Computed values

Hf(NH$_{2}$)(HF)F$_{3}$(ads) → Hf(NH$_{2}$)F$_{3}$(ads) + HF(ads) on mixed-terminated (Hf/N) HfN(100); rev-vdW-DF2 (remark: freeing the products takes more than this barrier; a reactant or product has no intact minimum); hafnium-fluorine distance in the activated complex (bond being broken): 3.64 Å; ν$_{imag}$ of the transition state (magnitude, slab frozen): 37 1/cm; net QTAIM charge on the adsorbate in the transition state: -0.70 e; zero-point energy correction to the forward activation energy: 0.00 eV